{"compound": "H4CoO2F2", "space_group": "C2/m", "method": "PBE0-1/3", "maximum local spin moment [μB]": 2.786}
{"compound": "ordered CdS0.5Se0.5", "space_group": "R-3m, no. 166", "system": "+4.5% shear, axes [1-100] and [11-20]", "method": "PBEsol+D3", "strain energy per atom [meV per atom]": 4.854, "shearing stress (τ) [GPa]": 1.739}
{"compound": "GaCuF4", "space_group": "P-43m, no. 215", "system": "under 4 GPa", "method": "MS2", "D(E) averaged from about 0.2 eV below to about 0.2 eV above E_F [states/eV per atom]": 1.325}
{"compound": "Ir7Zr", "space_group": "Fm-3m, no. 225", "system": "+2% axial strain along [110] at fixed cross-section", "method": "GFN1-xTB (tight binding)", "strain energy per atom [meV per atom]": 6.337, "uniaxial stress σ (positive in tension) [GPa]": 5.439}